DFT results

With HSE06 on r2SCAN geometries, we obtain for a Ga atom (with a share of the trapped electrons; neighbours O at 1.87, 1.89 and 1.92 Å; nearest metal Ga at 2.46 Å; 1.53 Å from the defect) at an O vacancy (charge 0; the missing O was bonded to 3 Ga; nearest metals Ga at 1.4 Å, Ga at 1.5 Å, Ga at 2.8 Å, Ga at 3.2 Å and Ga at 3.3 Å) in amorphous Ga2O3 (remark: such values missed their lab check; a learned potential made the glass) a C_Q(⁷¹Ga) of 16.0 MHz and a quadrupole asymmetry parameter η of 0.72. Calculations on interstitial hydrogen in amorphous indium silicon oxide (In:Si = 14:1) (152-atom supercell, sample 4) with r2SCAN + transition-state theory (remark: a learned potential made the glass; the activation energy is too high, to judge by measurements on In-Ga-Zn oxides) yield a lg(D / cm² s⁻¹) at 100 °C for q = +1 of -15.1, a lg(D / cm² s⁻¹) at 200 °C for q = +1 of -12.3, a lg(D / cm² s⁻¹) at 300 °C for q = +1 of -10.5 and a lg(D / cm² s⁻¹) at 400 °C for q = +1 of -9.2. With ωB97M-V//ωB97X-D3(BJ), we obtain for gaseous NbCl5(NCMe) (name: (acetonitrile)pentachloroniobium) (remark: not checked against measurements) a VIE of 10.30 eV, an adiabatic IP of 9.33 eV, an EA_vert of 2.48 eV and a vertical electron detachment energy of the weakly bound anionic fragment complex of 4.01 eV. With PBEsol on HSE06 geometries, we obtain for a complex of a substitutional Mg impurity at the Al site and a substitutional Si impurity at the Al site in θ-Al2O3 (charge -1, spin 1/2, on the Al site with 4 O at a mean 1.77 Å and the Al site with 6 O at a mean 1.93 Å, about C1 symmetry, nucleus: O with 1 Si at 1.71 Å and 2 Al at 1.87 to 1.90 Å, 1.71 Å from the atom with the most spin) (remark: this charge is never the stable one) an isotropic hyperfine interaction with the oxygen-17 nucleus of -120 MHz, a ¹⁷O anisotropic hfi parameter (A∥ − a)/2 of -8.70 MHz, a ¹⁷O NQCC of 3.49 MHz and a site spin magnetisation (Voronoi-cell integration) of 0.073 electrons. Calculations on the transformation of H2O2 plus SiH(OH)2(NHSiH3) into SiH3(NH2) plus SiH(OH)2(OOH) under aqueous conditions (purely implicit solvation in pure water, undissociated molecules at 1 M) with PBE0-D3(BJ)/SMD//B3LYP-D4 (remark: checked against only a few measurements) yield a Gibbs free energy of reaction at 25 °C of -10.0 kJ/mol. Calculations on a complex of a substitutional Mg impurity at the Ga site and a substitutional Zn impurity at the Ga site in cubic GaP (charge -1, spin 1/2, about Cs symmetry, nucleus: P with 2 Ga at 2.32 Å, 1 Zn at 2.36 Å and 1 Mg at 2.52 Å, with the most spin) with r2SCAN on HSE06 geometries (remark: probably depends on the cell's size; the isotropic part lacks core polarization) yield an A_iso(³¹P) of 86.9 MHz and a dipolar ³¹P hyperfine coupling T (A∥ = A_iso + 2T) of 87.3 MHz. Calculations on the reaction Pt(MeCp)* → Pt(cyclo[C(CH2)CHCHCHCH])* + H* on Pt(111) with harmonic transition-state theory on RPBE//rev-vdW-DF2 (remark: the barrier may be too low, as DFT didn't follow the whole path) yield a base-10 logarithm of the forward reaction rate constant in s⁻¹ at 200 °C of 3.6, a base-10 logarithm of the forward reaction rate constant in s⁻¹ at 300 °C of 5.2 and a base-10 logarithm of the forward reaction rate constant in s⁻¹ at 400 °C of 6.2. Calculations on the O atom (of those within 4 Å) whose 1s level changes most at an O vacancy (charge 0) in a-InGaZnO (In:Ga:Zn = 5:1:3) with LAK on r2SCAN geometries (remark: such values missed their lab check; a learned potential made the glass; some sites may ionize in a larger cell; some sites aren't minima in HSE06) yield an average absolute ¹⁷O quadrupole coupling constant C_Q for 21 sites of 3.87 MHz, a 21-site minimum of the magnitude of C_Q = eQV_zz/h for O-17 of 1.77 MHz, a ¹⁷O C_Q magnitude (max of 21 sites) of 5.84 MHz, a 1σ width of the distribution of oxygen-17 quadrupolar coupling (C_Q) magnitudes over 21 sites of 1.12 MHz, a mean magnitude of the ¹⁷O quadrupolar coupling constant C_Q over the 6 sites coordinated by 2 In and 1 Ga of 4.54 MHz and a mean magnitude of the ¹⁷O quadrupolar coupling constant C_Q over the 5 sites coordinated by 3 In and 1 Zn of 3.34 MHz. Calculations on a complex of a substitutional Y impurity at the Hf site and an interstitial Li atom in m-HfO2 (charge +1, spin 1/2, about C1 symmetry, nucleus: Hf with 7 O at 2.04 to 2.20 Å, 2.1 Å from the atom with the most spin) with r2SCAN on HSE06 geometries (remark: a lower, rearranged state exists) yield a site spin magnetisation (Voronoi-cell integration) of -0.017 electrons. Calculations on a Ga atom (bonded to 4 O; to 5 O without the defect; 3.98 Å from the defect) at an O vacancy (charge 0; the missing O was bonded to 1 In and 2 Ga; nearest metals Ga at 1.7 Å, In at 1.8 Å, Ga at 2.4 Å, Ga at 3.4 Å and Ga at 3.4 Å) in amorphous In-Ga oxide (In:Ga = 1:2) with HSE06 on r2SCAN geometries (remark: such values missed their lab check; a learned potential made the glass; it may ionize in a larger cell) yield a C_Q(⁷¹Ga) of -27.3 MHz. With r2SCAN+rVV10, we obtain for amorphous Si2N2O whose surface holds 1.7 NH2, 3.4 OH and 3.4 NH per nm², following adsorption of 6.8 HCl per nm² (surface unit cell of 1.18 nm²) (remark: a rebuilt layer, which a real surface needn't reach; from a provisional projection; one patch of a glass that a learned potential made; the starting surface has a lower form) a Cl-Si ICOHP (avg.), added Cl attached to 1 Si of -7.88 eV and a ⟨ICOBI⟩(Cl–Si), added Cl, CN_Si = 1 of 0.88. Calculations on the reaction HBr* → Br* + H* on Si-terminated HfSi(210) (axes b < c < a) with r2SCAN+rVV10//rev-vdW-DF2 (remark: not checked against measurements) yield a ΔE of reaction with adsorbates at infinite separation of -1.53 eV. Calculations on an O atom (neighbours Zn at 1.94 Å (which has 5 O), Zn at 2.01 Å (4 O), In at 2.21 Å (6 O), In at 2.21 Å (5 O); 3.73 Å from the defect) at an O vacancy (charge 0; the missing O was bonded to 1 Ga and 3 Zn; nearest metals Ga at 1.6 Å, Zn at 1.7 Å, Zn at 1.9 Å, Zn at 2.4 Å and Zn at 3.4 Å) in amorphous In-Ga-Zn oxide (In:Ga:Zn = 2:1:3) with HSE06 ΔSCF on r2SCAN geometries (remark: not checked against measurements; a learned potential made the glass) yield a core-electron binding energy shift ΔCEBE of O 1s from the O mean in the defect-free film of -0.20 eV. With HSE06 on r2SCAN geometries, we obtain for a Ga atom (bonded to 4 O at 1.86 to 1.89 Å) (the lower in coupling of 2 such) in amorphous indium gallium oxide with an atomic In:Ga ratio of 1:1 (quenched structure 5, no defects) (remark: such values missed their lab check; a learned potential made the glass; the sign means little, as η is near 1) a C_Q(⁷¹Ga) of -13.0 MHz. With r2SCAN+rVV10, we obtain for the band of the As-Si stretch of Si bonded to As and three C (one mode per cell) at the reacting site after the step SiMe3(NMe2) → SiMe3* + NMe2* on bare GaAs(110) (1.4 nm² cell) (remark: the product may have lower forms) an average bond length for the stretching mode of 2.382 Å, a Cartesian interatomic force constant along the bond of 7.0 eV/Å² and a proportion of the band due to the named motion of 68 %. With r²SCAN, we obtain for an O atom (bonded to 2 Ga and 1 Zn; 2.94 Å from the defect) at an O vacancy holding two H (charge +2; as one H on metal and a hydroxyl; the missing O was bonded to 2 Ga and 1 Zn; nearest metals Ga at 1.8 Å, Ga at 1.9 Å, Zn at 3.2 Å, Ga at 3.4 Å and Ga at 3.5 Å) in amorphous gallium zinc oxide with an atomic Ga:Zn ratio of 2:1 (remark: not checked against measurements; a learned potential made the glass; without the cell's charged background, about 0.2 eV higher per unit of positive charge; with the core hole its sign may differ) an initial-state chemical shift of the O 1s binding energy from its mean in the defect-free film of 0.20 eV and a change in the atom's initial-state O 1s binding energy on introducing the defect of 0.23 eV.